DFT results

Q: What does r2SCAN+rVV10 give for the etch step (*Si)(*SiH)2SiI + HI(g) → (*SiH)2SiI2 + *SiH (HI breaking the Si-Si back bond) on Si(110) surface with each topmost Si atom bonded to one H atom (computational cell spanning 1.25 nm² in the surface plane)?
A: The Si-I distance at the transition state (a bond that the reaction forms) is 3.23 Å, the Si-H distance at the transition state (a bond that the reaction forms) is 2.32 Å, the iodine–hydrogen separation in the transition state for the bond that breaks is 1.92 Å, the scissile Si–Si bond length in the transition-state geometry is 2.99 Å and the lower bound on the imaginary frequency of the transition state is 468 cm-1.